First-principles data

Crystal & Case & Theory & Remark & Charge state stable throughout the band gap of amorphous InGaZnO4 [e] \\
\hline
Ga_Si close to the interface of the a-SiO2/a-InGaZnO4 heterostructure, model no. 2 & 2.8 Å into the amorphous SiO2 from interface 1, at a site bonded to 4 O & r²SCAN & one site in one model; shallow levels aren't counted; a charge that is stable in HSE06 wasn't tried in r2SCAN & -1 \\